Compound  System  Method  Remark  IAO partial charge on O in the ground state [e]
orthorhombic-phase (100) Hf₀.₅Zr₀.₅O₂ on top of a-SiO₂  O atom (bonded to 2 Zr at 2.01 to 2.25 Å and 1 Hf at 2.08 Å; 2.4 Å from the defect's centre; 3.1 Å into the orthorhombic Hf0.5Zr0.5O2 from the interface) at an O vacancy (charge +2; 4.5 Å into the orthorhombic Hf0.5Zr0.5O2 from the interface) in a stack  HSE06 hybrid DFT  one small model of the interface; the alloy is an ordered stand-in; includes a wider rearrangement of the stack  -0.77
ZrO₂ on Al₂O₃ (both amorphous)  O atom (bonded to 3 Zr at 2.07 to 2.23 Å; 3.2 Å from the defect's centre; 5.9 Å into the amorphous ZrO2 from the other interface) at an O vacancy (charge 0; 5.7 Å into the amorphous ZrO2 from the interface) in a stack  HSE06 hybrid DFT  one small model of the interface; includes a wider rearrangement of the stack  -0.84
monoclinic HfO₂(001) slab supported on non-crystalline SiO₂  O atom (bonded to 1 H at 0.97 Å and 2 Si at 1.71 to 1.76 Å; bonded to the added H; 2.4 Å into the amorphous SiO2 from the interface) at interstitial H (charge +1; 3.3 Å into the amorphous SiO2 from the interface) in a stack  HSE06 hybrid DFT  one small model of the interface  -0.76
(110) silicon with HfO₂ over an interlayer of SiO₂  O atom (bonded to 3 Hf at 1.97 to 2.27 Å; 2.7 Å from the defect's centre; 1.2 Å into the amorphous HfO2 from the SiO2/HfO2 interface nearest the channel's upper face) at an O vacancy (charge +2; 0.9 Å into the amorphous HfO2 from the SiO2/HfO2 interface nearest the channel's upper face) in a stack  HSE06 hybrid DFT  one small model of the interface; includes a wider rearrangement of the stack  -0.75
SiO₂ on InGaZnO₄ (both amorphous)  O atom (bonded to 1 H at 0.97 Å, 1 Ga at 1.89 Å and 1 In at 2.22 Å; bonded to the added H; 6.3 Å into the amorphous InGaZnO4 from the interface) at C on O's site with added H (charge +7; 4.5 Å into the amorphous InGaZnO4 from the interface) in a stack  HSE06 hybrid DFT  one small model of the interface; includes a wider rearrangement of the stack; an unsure alignment; atoms move off their sites  -0.75
Al₂O₃ on InGa₃Zn₂O₈ (both amorphous)  O atom (bonded to 2 Al at 1.70 to 1.81 Å with an angle of 156°; 4.7 Å from the defect's centre; 3.7 Å into the amorphous Al2O3 from the other interface) at an O vacancy (charge 0; 5.2 Å into the amorphous Al2O3 from the interface) in a stack  HSE06 hybrid DFT  one small model of the interface  -0.94
Al₂O₃ on In₃GaZn₂O₈ (both amorphous)  O atom (bonded to 1 Ga at 1.91 Å, 1 Zn at 1.94 Å and 1 In at 2.24 Å; 3.0 Å from the defect's centre; 2.6 Å into the amorphous In3GaZn2O8 from the interface) at an O vacancy with added N (charge +1; 0.1 Å into the amorphous In3GaZn2O8 from the interface) in a stack  HSE06 hybrid DFT  one small model of the interface  -0.97
HfO₂/SiO₂/Si₀.₇₅Ge₀.₂₅(001) (channel strained to Si)  O atom (bonded to 1 Si at 1.63 Å and 1 Hf at 1.96 Å with an angle of 128°; 4.2 Å from the defect's centre; 2.0 Å into the amorphous SiO2 from the SiO2/HfO2 interface nearest the channel's upper face) at a Si dangling bond (backed by two Si and one Ge) with added Cl (charge 0; 0.5 Å into the amorphous SiO2 from the Si0.75Ge0.25/SiO2 interface at the channel's upper face) in a stack  HSE06 hybrid DFT  one small model of the interface; the alloy is an ordered stand-in  -0.83
a-Al₂O₃/β-Ga₂O₃(2̄01)  O atom (bonded to 3 Al at 1.73 to 2.15 Å; 4.5 Å from the defect's centre; 3.4 Å into the amorphous Al2O3 from the interface) at an O vacancy (charge 0; 2.6 Å into the amorphous Al2O3 from the interface) in a stack  HSE06 hybrid DFT  one small model of the interface; the glass has partly ordered  -0.89
SiO₂/Si₀.₇₅Ge₀.₂₅(001) stack with the Si₀.₇₅Ge₀.₂₅ coherently strained to silicon  O atom (bonded to 2 Si at 1.62 to 1.65 Å with an angle of 135°; 3.3 Å from the defect's centre; 1.1 Å into the amorphous SiO2 from the interface) at a Si vacancy (charge 0; 2.0 Å into the Si0.75Ge0.25 from the interface) in a stack  HSE06 hybrid DFT  one small model of the interface; the alloy is an ordered stand-in; atoms move off their sites  -0.92
amorphous HfO2 on amorphous InGaZn4O7  O atom (bonded to 3 Zn at 1.97 to 2.06 Å and 1 In at 2.07 Å; 4.4 Å from the defect's centre; 2.8 Å into the amorphous InGaZn4O7 from the interface) at an O vacancy (charge +2; 0.6 Å into the amorphous InGaZn4O7 from the interface) in a stack  HSE06 hybrid DFT  one small model of the interface; includes a wider rearrangement of the stack  -1.20
Si(001)–SiO₂ interface  O atom (bonded to 2 Si at 1.60 to 1.73 Å with an angle of 137°; 3.7 Å from the defect's centre; 0.2 Å into the amorphous SiO2 from the interface) at a regular Si-Si bond with added H (charge -1; 0.3 Å into the amorphous SiO2 from the interface) in a stack  HSE06 hybrid DFT  one small model of the interface; the passivant doesn't stay bonded at the defect  -0.95
HfO₂ on InGa₃Zn₂O₈ (both amorphous)  O atom (bonded to 1 H at 0.97 Å, 1 Ga at 1.95 Å, 1 Hf at 2.25 Å and 1 In at 2.29 Å; bonded to the added H; 2.0 Å into the amorphous InGa3Zn2O8 from the interface) at a Ga vacancy with added 3 H (charge 0; 2.5 Å into the amorphous InGa3Zn2O8 from the interface) in a stack  HSE06 hybrid DFT  one small model of the interface  -0.72
ZrO₂ on SiO₂ (both amorphous)  O atom (bonded to 1 H at 0.97 Å and 3 Zr at 2.16 to 2.37 Å; bonded to the added H; 4.5 Å into the amorphous ZrO2 from the interface) at interstitial H (charge +1; 4.6 Å into the amorphous ZrO2 from the interface) in a stack  HSE06 hybrid DFT  one small model of the interface  -0.75
HfO₂ on In₃GaZn₂O₈ (both amorphous)  O atom (bonded to 2 Hf at 1.97 to 2.03 Å and 1 Zn at 2.16 Å; 5.2 Å from the defect's centre; 1.3 Å into the amorphous HfO2 from the interface) at an O vacancy with added 2 H (charge +2; 0.4 Å into the amorphous In3GaZn2O8 from the interface) in a stack  HSE06 hybrid DFT  one small model of the interface  -0.84